Computed values

| Compound | Symmetry | Theory | Result |
|---|---|---|---|
| orthorhombic N1 Rh1 Ti3 | Cmcm | r²SCAN | average QTAIM charge of Ti 1.34 e; average QTAIM charge of Rh -2.11 e; average QTAIM charge of N -1.90 e |
| monoclinic Ca2 Rh1 Si2 | C2/m | r²SCAN | average QTAIM charge of Ca 1.34 e; average QTAIM charge of Rh -1.26 e; average QTAIM charge of Si -0.71 e |
| monoclinic Cs2 Np1 O6 Sr2 | C2/m | r²SCAN+U | average QTAIM charge of Cs 0.83 e; average QTAIM charge of Sr 1.59 e; average QTAIM charge of Np 2.75 e; average QTAIM charge of O -1.27 e |
| tetragonal Hf3 Ru2 V1 | P4/mmm | r²SCAN | average QTAIM charge of Hf 1.31 e; average QTAIM charge of V -0.47 e; average QTAIM charge of Ru -1.73 e |
| orthorhombic Cs1 H1 I3 K1 | Cmcm | r²SCAN+rVV10 | average QTAIM charge of Cs 0.83 e; average QTAIM charge of K 0.83 e; average QTAIM charge of H 0.10 e; average QTAIM charge of I -0.58 e |
| tetragonal Cu2 Ga1 Sn1 Te4 | I-42m | r²SCAN+rVV10 | average QTAIM charge of Cu 0.22 e; average QTAIM charge of Ga 0.65 e; average QTAIM charge of Sn 0.69 e; average QTAIM charge of Te -0.44 e |
| Sc2FeRh | P4/mmm | r²SCAN | average QTAIM charge of Sc 1.46 e; average QTAIM charge of Fe -1.24 e; average QTAIM charge of Rh -1.68 e |
| monoclinic Ag1 As1 F4 O1 | P2₁/c | r²SCAN | average QTAIM charge of Ag 0.86 e; average QTAIM charge of As 3.11 e; average QTAIM charge of O -1.16 e; average QTAIM charge of F -0.70 e |
| Au4AlSn5 | C2/m | r²SCAN | average QTAIM charge of Au -1.08 e; average QTAIM charge of Al 1.86 e; average QTAIM charge of Sn 0.49 e |
| tetragonal ordered MgHf₀.₅Ti₀.₅Rh₂ | P4/mmm | r²SCAN | average QTAIM charge of Mg 1.58 e; average QTAIM charge of Hf 1.64 e; average QTAIM charge of Ti 1.51 e; average QTAIM charge of Rh -1.58 e |
| orthorhombic Ac2 N5 Pa1 Sn1 | Cmc2₁ | r²SCAN | average QTAIM charge of Ac 2.04 e; average QTAIM charge of Pa 2.49 e; average QTAIM charge of Sn 1.88 e; average QTAIM charge of N -1.69 e |
| tetragonal Ag1 Ca1 Sb2 | P4/nmm | r²SCAN+rVV10 | average QTAIM charge of Ca 1.39 e; average QTAIM charge of Ag -0.23 e; average QTAIM charge of Sb -0.58 e |
| monoclinic Ac2 Cs1 I1 O8 | P2/m | r²SCAN | average QTAIM charge of Cs 0.87 e; average QTAIM charge of Ac 2.34 e; average QTAIM charge of I 3.58 e; average QTAIM charge of O -1.14 e |
| hexagonal Ga3 Y1 | P6₃/mmc | r²SCAN | average QTAIM charge of Y 1.58 e; average QTAIM charge of Ga -0.53 e |
| tetragonal Ag2 Au9 Sn1 | P4/mmm | r²SCAN | average QTAIM charge of Ag 0.30 e; average QTAIM charge of Au -0.16 e; average QTAIM charge of Sn 0.84 e |
| monoclinic Rh2 Y2 Zn1 | C2/c | r²SCAN | average QTAIM charge of Y 1.62 e; average QTAIM charge of Rh -1.50 e; average QTAIM charge of Zn -0.23 e |
| MnI2 | P-3m1 | r²SCAN+U+rVV10 | average QTAIM charge of Mn 1.21 e; average QTAIM charge of I -0.61 e |
| hexagonal Ca1 Pt5 | P6/mmm | r²SCAN | average QTAIM charge of Ca 1.51 e; average QTAIM charge of Pt -0.30 e |
| AcMnIO6 | P312 | r²SCAN | average QTAIM charge of Mn 1.54 e; average QTAIM charge of Ac 2.43 e; average QTAIM charge of I 3.64 e; average QTAIM charge of O -1.27 e |
| monoclinic C₁₆H₁₈N₄S₂ | P2₁/c | r²SCAN+rVV10 | average QTAIM charge of C 0.21 e; average QTAIM charge of H 0.11 e; average QTAIM charge of N -1.31 e; average QTAIM charge of S 0.02 e |
| triclinic Ga1 Ni2 S2 Se1 | P1 | r²SCAN | average QTAIM charge of Ni 0.64 e; average QTAIM charge of Ga 1.16 e; average QTAIM charge of Se -0.69 e; average QTAIM charge of S -0.87 e |
| tetragonal Pt6 Rh1 Zr1 | P4/mmm | r²SCAN | average QTAIM charge of Zr 1.95 e; average QTAIM charge of Rh 0.27 e; average QTAIM charge of Pt -0.37 e |
| K6YbI8 | Fm-3m | r²SCAN+rVV10 | average QTAIM charge of K 0.83 e; average QTAIM charge of Yb 1.49 e; average QTAIM charge of I -0.81 e |
| monoclinic F8 Rb2 Sn1 | C2/m | r²SCAN | average QTAIM charge of Rb 0.93 e; average QTAIM charge of Sn 2.81 e; average QTAIM charge of F -0.58 e |